DFT results

| compound | space group | case | theory | remark | result |
|---|---|---|---|---|---|
| Sb3SiZr5 | #193 | - | DFT (r2SCAN) | - | atomic volume 21 A^3/atom |
| CsLaO4Ti | #129 | - | DFT (r2SCAN) | - | calculated energy band gap 2.2 eV |
| Tl2SnAs2S6 | P-3 | - | DFT (r2SCAN) | - | electron effective mass for density of states calculations 0.40 m₀; electron effective mass in the lightest direction 0.38 m₀; m*_e along the heaviest axis 0.48 m₀; vertical energy gap from the conduction band edge to the next band up 1.34 eV; m*_DOS,h 5.41 m₀; smallest principal effective mass of holes 1.18 m₀ |
| CaSnO3 | R3c | - | DFT (r2SCAN) | without LO-TO splitting | highest phonon wavenumber at q = 0 (without LO–TO splitting) 736 cm^-1 |
| BiKO2 | #15 | - | DFT (PBEsol) | - | formation energy per atom -1.4 eV/atom |
| cubic CaO6Ta2 | - | - | r²SCAN with independent particles and G0W0's gap, where absorption reaches 1 per μm | - | photon energy at which the absorption coefficient reaches 1 μm⁻¹ 4.51 eV |
| CaPb2Cl6 | Immm | - | DD-RSH-CAM with spin-orbit coupling | - | calculated energy band gap 5.1 eV |
| BN2Na3 | #71 | - | DFT (r2SCAN) | - | calculated energy band gap 1.7 eV |
| Li2Zn3SiAs4 | I-42m | - | DFT (r2SCAN) | - | atomic volume 19 A^3/atom |
| BaCdSe4Ti | #82 | - | hybrid DFT (HSE06) | - | calculated energy band gap 1.8 eV |
| BaHg2K | #225 | - | DFT (PBE) | - | atomic volume 37 A^3/atom |
| NiP8 | #1 | - | DFT (r2SCAN) | - | theoretical density 3.12 g/cm3; energy above the lowest-energy combination of other phases 115 meV per atom; cohesive energy (E_coh) 3.56 eV/atom |
| Li2ZnF4 | C2/m | - | rev-vdW-DF2 | - | magnetic moment 0.0 μ_B/atom |
| Li2Te | #216 | - | an optimally tuned hybrid with spin-orbit coupling | - | calculated energy band gap 3.3 eV |
| BrLi3S3Ti | #160 | - | DFT (r2SCAN) | - | formation energy per atom -1.5 eV/atom |
| ZrCuSiAs-type AsLaOZn | - | - | DFT (r2SCAN) | - | formation energy per atom -2.1 eV/atom |
| F4Hg2Mg | #107 | - | r²SCAN+rVV10 | - | calculated energy band gap 1.8 eV |
| BeMgNi2 | #123 | - | DFT (r2SCAN) | - | atomic volume 11 A^3/atom |
| Bi2Te3 | #11 | temperature: 300 | Boltzmann equation in PET-MAD, on a structure that the potential relaxed and DFT didn't | - | coherence (tunnelling) conductivity normalised to total κ_L at 300 K (BTE, MLIP force constants) 14 %; four-phonon scattering fraction for heat-carrying phonons at 300 K (BTE, MLIP) 11 %; phonon mean free path at which the normalized cumulative κ_L reaches 0.5 (BTE with an MLFF, T = 300 K) 21.3 nm |
| Ba3Pt4Sb2 | P-62m | - | r²SCAN+rVV10, from the optical spectrum | - | plasma frequency of the Drude term 2.77 eV |
| BiIO2Pb | #107 | - | DFT (r2SCAN) | without LO-TO splitting | highest phonon wavenumber at q = 0 (without LO–TO splitting) 409 cm^-1 |
| TiWRe2 | Fm-3m | - | r²SCAN, for the best-conducting or the mean polarisation | - | lowest plasmon energy for the most conductive or the average polarisation 16.13 eV |
| PSSe2Tl | #71 | - | DFT (r2SCAN) | - | ε(0) 22 |
| Al3InP4 | #160 | start: r²SCAN | G0W0@r²SCAN | - | lowest direct r2SCAN+G0W0 bandgap 3.10 eV; offset of the smallest direct gap above the band gap in G0W0 starting from r2SCAN 1.02 eV |
| NaLi4InO4 | P2/c | - | r²SCAN+rVV10 | - | formation energy per atom -1.9 eV/atom |
| LiN2Nb | #194 | - | DFT (r2SCAN) | - | magnetic moment 0.0 μ_B/atom |
| AsIrSb | #14 | - | hybrid DFT (HSE06) | - | calculated minimum direct band gap 1.35 eV |
| B2 OsTi | #221 | - | linear response in r²SCAN | - | r2SCAN electron-phonon coupling strength 0.08 |
| cubic OSZr | - | - | r²SCAN with independent particles and r²SCAN's gap, at long wavelengths | - | IPA birefringence Δn(0) in the static limit 0.000; long-wavelength refractive index (IPA) 2.68 |
| HfMoSi | #62 | - | DFT (r2SCAN) | - | solar absorption efficiency of a flat surface 45 %; −ε′/ε″ (633 nm) 0.00; power reflection coefficient at 633 nm 51 % |
| Br2I2Nb2O3 | #5 | - | hybrid DFT (HSE06) | - | calculated minimum direct band gap 1.63 eV |
| O3RhTm | #62 | temperature: 300 | DFT (r2SCAN) | - | κ_L along the highest-κ direction at 300 K (r2SCAN, BTE) 2.60 W/(m K); directionally averaged lattice thermal conductivity κ_l at 300 K for a monoisotopic composition (Peierls–Boltzmann equation, r2SCAN) 2.35 W/(m K); four-phonon scattering fraction for heat-carrying modes at 300 K from the Boltzmann transport equation with r2SCAN 32 %; phonon mean free path at which the normalized cumulative κ_L reaches 0.5 (BTE with r2SCAN, T = 300 K) 3.2 nm |